First-principles data

compound  case  method  remark  vibrational zero-point energy [eV]
gaseous Ge(vinyl)3⁻  singlet, anion of: trivinylgermanium  ωB97X-D3(BJ)  -  3.392
gaseous ZnEtPh⁻  doublet, anion of: ethyl(phenyl)zinc  ωB97X-D3(BJ)  the ion is at best metastable  4.167
gaseous NbCl5(NH3)⁻  doublet, anion of: amminepentachloroniobium  ωB97X-D3(BJ)  -  1.227
gaseous Ru(EtCp)Me(CO)2⁺  doublet, cation of: dicarbonyl(ethylcyclopentadienyl)(methyl)ruthenium  ωB97X-D3(BJ)  -  5.384